At the r²SCAN+U level, BiMnSbO6 (space group P-31c, #163) shows a mean atomic volume of 12.7 Å³/atom. According to r²SCAN+rVV10, AuInSe2 (space group I-42m) has a mean atomic volume of 27.7 Å³/atom.